Simulation summary

compound, case, functional, remark, E_vac − E_F [eV]
Nb1 S2 Se2 W1, ultrathin sheet, DFT (r2SCAN), -, 5.70
Nb1 O1 S1, ultrathin sheet, DFT-PBEsol, doubtful, 6.01
TaWS3Se, "sheet, +2% uniaxial strain in its plane, at right angles to a shortest lattice vector, other dimensions held", r2SCAN+rVV10, doubtful, 5.81
Nb1 S2, ultrathin sheet, DFT (LDA), -, 6.28
Ga1 K1 S1 Se1, ultrathin sheet, hybrid DFT (HSE06), doubtful, 7.60
In1 Nb2 S4 Se4 Tl1, ultrathin sheet, PW91, doubtful, 5.67
C, "ultrathin sheet, -3% in-plane biaxial strain", DFT-PBEsol, doubtful, 4.04
Se2 Ta1, ultrathin sheet, DFT-PBE, -, 4.63
Hf1 Se5 Te1 Ti2, ultrathin sheet, DFT-PBE, doubtful, 5.15
S1 Se1 W1, ultrathin sheet, DFT-PBEsol, doubtful, 4.91
VCrCl6, "sheet, +1.5% biaxial strain in its plane", DFT-PBEsol, -, 5.83
Hf3TaS6Se2, "sheet, +6% biaxial strain in its plane", PBE+rVV10L, -, 5.10
NdLaI4, sheet, HSEsol, doubtful: this k-mesh is coarse for a metal, 3.92
Nb3WS4Se4, sheet, DFT (r2SCAN), doubtful, 5.68
Fe1 O4 Rh1, "ultrathin sheet, at the lattice parameters of FeCoO4", DFT-PBE, -, 7.37
Nb1 Se2, "ultrathin sheet, at the lattice parameters of MoSe2", DFT-PBEsol, -, 5.42
S5 Se1 Ta1 W2, ultrathin sheet, rSCAN, doubtful, 5.76
Hf1 Te4 W1, ultrathin sheet, DFT-PBE, doubtful, 4.90
Hf1 S2 Se2 Sn1, "ultrathin sheet, -1% in-plane uniaxial strain perpendicular to the shortest lattice vector", RPBE, doubtful, 5.98
Se2 W1, ultrathin sheet, DFT (r2SCAN), -, 5.20
B1 Sb1, ultrathin sheet, DFT (LDA), -, 4.08
Ti3S5Se, sheet, DFT-PBEsol, -, 5.66
Se2 Zr1, "ultrathin sheet, at the lattice parameters of VSe2", DFT-PBE, -, 5.05
Ga2 Te3, "ultrathin sheet, at the lattice parameters of In2Te3", optB88-vdW, doubtful, 5.60